Simulation summary

formula, symmetry, case, functional, remark, formation energy [eV]
GaLaOSe2, Pca2_1, "neutral interstitial lithium, 40-atom supercell, referenced to the pure elements", DFT-r2SCAN, -, -0.2
V4C3, Cmmm, "neutral vanadium vacancy (5-fold site), 28-atom host supercell, V-rich regime", WC, doubtful: it includes the strain energy of another functional's geometry, 5.2
ZrNi3Ge2, P63/mmc, "neutral Zr vacancy, 36-atom cell, from the pure elements", MACE-MPA-0 (machine-learned potential), -, 3.1
Al3PdCo2Zr3, P31m, "neutral aluminum antisite on the zirconium site, 27-atom supercell, referenced to the pure elements", DFT (LDA), doubtful: it includes the strain energy of another functional's geometry, 1.3
Al6RhGe2, P31m, "neutral aluminum vacancy (11-fold site), 54-atom supercell, referenced to the pure elements", DFT-PBEsol, doubtful, 0.7
InAg2Y5, I4/mcm, "neutral yttrium vacancy (14-fold site), 32-atom supercell, referenced to the pure elements", DFT-HSE06, doubtful: it includes the strain energy of another functional's geometry, 1.6
Ta2W3S9Se, R3m, "neutral W vacancy (site 2 of 3), 45-atom cell, from the pure elements", BEEF-vdW, doubtful: it includes the strain energy of another functional's geometry, 5.2
GaCu2CaGe, Imm2, "neutral germanium antisite on the copper site (5-fold site), 25-atom supercell, referenced to the pure elements", DFT-HSE06, doubtful: it includes the strain energy of another functional's geometry, -0.4
stannite InMn2CuSe4, -, "neutral manganese self-interstitial, 32-atom supercell, referenced to the pure elements", DFT-r2SCAN, -, 1.3
CrW4NbN6, P-6m2, "neutral tungsten vacancy (site 2 of 2), 48-atom supercell, referenced to the pure elements", DFT-PBEsol, not the ground state; doubtful, -0.8
YNaCs2Cl6, Fm-3m, "neutral interstitial hydrogen, 30-atom supercell, referenced to the pure elements", DFT-PBEsol, -, 2.4
Ta2MoVS8, Pmm2, "neutral S-on-Ta antisite (site 1 of 2), 24-atom cell, from the pure elements", HSE06+D3(BJ), doubtful: it includes the strain energy of another functional's geometry, 6.2